Computed values

According to r2SCAN+rVV10, a shorted capacitor of wurtzite Zn0.67Mg0.33O (0001) between B-ended ZrB2(0001) electrodes (8 cation planes thick, ordered alloy with zigzag chains of the rarer cation, AlB2-type ZrB2 strained to fit the film, abrupt single-domain model, at the interface that the polarization points away from) (remark: not checked against measurements) has an areal density of contacts from the film's O to the electrode's B of 11.0 per nm², a shortest length of contacts from the film's O to the electrode's B of 1.55 Å and a mean length of contacts from the film's O to the electrode's B of 1.56 Å.